PBEsol-1/2 gives tetragonal CuIn3Sb2Te2 (P-4m2, No. 115) a bandgap calculated with the PBEsol-1/2 method of 0.60 eV.